DFT-HSE06 gives a neutral S vacancy (next to 2 Pd and 1 S) in PtPdS4 (space group No. 14) (24-atom cell) a calculated gap between the highest occupied and lowest unoccupied levels of 0.653 eV.
DFT-r2SCAN predicts that Bi substituting for Sn (4-fold site) in Sn2GeSi3N8 (space group R3m) (1 in 4) has a calculated gap between the highest occupied and lowest unoccupied levels of 0.000 eV.
MS-PBEl gives a vanadium-on-Co substitution in B20 cobalt monosilicide (1 in 16) (remark: doubtful: the moment doesn't fit the electron count, so bands are partly filled on this k-mesh) a calculated gap between the highest occupied and lowest unoccupied levels of 0.000 eV.
DFT (LDA) gives a Ge-on-Sn substitution in HgSnAs2 (space group No. 122) (1 in 8) a calculated gap between the highest occupied and lowest unoccupied levels of 0.041 eV.
DFT-r2SCAN predicts that a Pb-on-Ga substitution in ZrAuGa (space group No. 62) (1 in 8) has a calculated gap between the highest occupied and lowest unoccupied levels of 0.000 eV.
N12 gives a N-on-O substitution (3-fold site) in SrTi2Nb2O6 (space group No. 65) (1 in 18) a calculated gap between the highest occupied and lowest unoccupied levels of 0.000 eV.
DFT-PBEsol gives neutral interstitial Ga in In4Ga3Sb7 (space group No. 119) (28-atom cell) a calculated gap between the highest occupied and lowest unoccupied levels of 0.000 eV.
rVV10 predicts that As substituting for S (site 4 of 4) in W2SnS4Se2 (space group P1) (1 in 16) has a calculated gap between the highest occupied and lowest unoccupied levels of 0.000 eV.
rVV10 predicts that a neutral Sn vacancy (site 1 of 2) in TiSn4Se10 (space group No. 164) (45-atom cell) has a calculated gap between the highest occupied and lowest unoccupied levels of 0.000 eV.
vdW-DF-cx predicts that MgNi4O8 (space group No. 166) has a calculated gap between the highest occupied and lowest unoccupied levels of 0.000 eV.
DFT (LDA) gives a neutral S antisite on the W site (next to 6 Se) in ordered W0.5Mo0.5S0.5SeTe0.5 (space group No. 156) (48-atom cell) a calculated gap between the highest occupied and lowest unoccupied levels of 0.000 eV.
DFT-PBEsol predicts that a neutral Te antisite on the Ge site (next to 1 Se and 5 Te) in Sn2Ge4SeTe5 (space group No. 6) (48-atom cell) has a calculated gap between the highest occupied and lowest unoccupied levels of 0.000 eV.